With r2SCAN meta-GGA, we obtain for Hf4Zr2C5N (space group Pm) (remark: doubtful: it includes the strain energy of another functional's geometry) a mixing energy relative to Hf2ZrN3 and Hf2ZrC3 in the P2/m structure of -46.50 meV per atom.